First-principles data

Crystal, Symmetry, Functional, net spin moment [Bohr magnetons per atom]
Na3AuO2, C2/m, r2SCAN, 0.00
ThPtSn, F-43m, PBEsol, 0.00
LaEuZr2N4, R-3m, r2SCAN, 0.00
Li2NiRhB, Cm, r2SCAN, 0.00